Calculated properties

Q: What does PET-OMat-S (machine-learned potential) give for Cs2TlInBr6 in Fm-3m (at 1.5 gigapascals)?
A: The atomic volume is 38 Å3/atom.

Q: What does optB88-vdW give for SbB2As3 in P-6m2?
A: The mean density of states in a window of roughly ±0.4 eV centred on EF is 0.158 states/eV per atom.

Task: estimate the PBE+D3(BJ) result for Ga4SeS3 in P3m1 (at 4 gigapascals).
Answer: unit-cell parameter a 3.559 angstrom, lattice constant c 14.79 angstrom, mass density 4.645 g cm⁻³, mean nearest-neighbour distance 2.343 angstrom, shortest Ga–X distance (X in the first shell) 2.320 angstrom and distance from Ga to its farthest first-shell neighbor 2.409 angstrom

Q: What does GW (G0W0@PBEsol) give for Mg4ZrN4 in P-43m (under biaxial strain of +0.5% in the (001) plane)?
A: The calculated minimum vertical band gap is 3.657 eV.

Q: What does GGA-PBEsol give for HgCd2S2Se in P3m1?
A: The atomic volume is 26 Å3/atom.

Q: What does GGA-PBEsol give for TiTaGe2Si2 in F222 (uniaxially strained by -0.75% along [100])?
A: The mean density of states in a window of roughly ±0.2 eV centred on EF is 0.285 states/eV per atom, the E_strained − E_unstrained is 0.903 meV/atom and the uniaxial stress (tension positive) is -2.423 GPa.

Q: What does GGA-PBE give for CdZn7S8 in P3m1 (under +3.6% shear between [0001] and [1-100])?
A: The E_strained − E_unstrained is 2.145 meV/atom and the shear stress σs is 0.911 GPa.

Task: estimate the GGA-PBE result for HgAgO in F-43m.
Answer: atomic volume 17 Å3/atom

Q: What does AM05 give for BiAlSe3 in R-3c (remark: doubtful: it includes the strain energy of another functional's geometry)?
A: The formation energy from the elements is -0.4 eV atom⁻¹.

Q: What does GGA-PBE give for Y3Sc2In3N8 in Pm (+3% [010] uniaxial strain, lateral dimensions fixed)?
A: The hole effective mass mh* harmonically averaged over directions is 2.818 m0 and the uniaxial stress (tension positive) is 5.279 GPa.

Task: estimate the GGA-PBEsol result for Cd3SSeTe in I4mm.
Answer: mass density 6.813 g cm⁻³, mean nearest-neighbour distance 2.693 angstrom, unit-cell parameter a 4.014 angstrom, lattice constant c 17.42 angstrom and average Cd-site bond length (6 nearest neighbors) 2.866 angstrom

Task: estimate the GGA-PBEsol result for NiAs-type AlAs in P63/mmc.
Answer: bulk elastic modulus 91 GPa
In the lab, it shows a bulk modulus of 73 GPa (NiAs type, high-pressure phase, extrapolated to zero pressure, EDXD).

Q: What does PBE+D3(BJ) give for CdO in P4/nmm (remark: doubtful)?
A: The mean density of states in a window of roughly ±0.2 eV centred on EF is 0.126 states/eV per atom.

Task: estimate the SevenNet-0 (machine-learned potential) result for WRe7 in Pmmm (uniaxially strained by +1.5% along [100]).
Answer: E_strained − E_unstrained 1.013 meV/atom and uniaxial stress (tension positive) 1.417 GPa

Task: estimate the r²SCAN result for Na2Hf2O5 in P4/mmm (remark: doubtful: it includes the strain energy of another functional's geometry).
Answer: formation energy from the elements -3.1 eV atom⁻¹

Task: estimate the GGA-PBE result for AlN in Fm-3m (under biaxial strain of +1% in the (111) plane).
Answer: E_strained − E_unstrained 3.575 meV/atom and average in-plane stress (tensile positive) 6.671 GPa

Q: What does GGA-PBE give for Ag2TiWO6 in R3 (remark: doubtful)?
A: The CBM effective mass is 1.33 m0.

Q: What does GGA-PBEsol give for NiCu in P-6m2?
A: The atomic volume is 11 Å3/atom.

Q: What does HSE give for Cs2SnI6 in Fm-3m (uniaxially strained by -2% along [001])?
A: The calculated band gap Eg is 0.9 eV.

Q: What does GGA-PBE give for InAlP2 in P-4m2 (+1% [110] uniaxial strain, lateral dimensions fixed)?
A: The E_strained − E_unstrained is 0.645 meV/atom and the uniaxial stress (tension positive) is 1.060 GPa.

Q: What does GGA-PBEsol give for MgAl in Fd-3m?
A: The calculated band gap Eg is 0.0 eV.
When MgAl (phase not stated) is measured, the band gap is 0 eV (metallic, no gap).

Q: What does SevenNet-0+D3(BJ) (machine-learned potential) give for CaAl2ZrO6 in R32?
A: The atomic volume is 10 Å3/atom.

Task: estimate the LDA result for BiSb5Te6 in P3m1 (under biaxial strain of +2.4% in the (0001) plane).
Answer: calculated band gap Eg 0.0 eV

Task: estimate the GGA-PBE result for Fe2Co4InGe in R-3m.
Answer: atomic volume 13 Å3/atom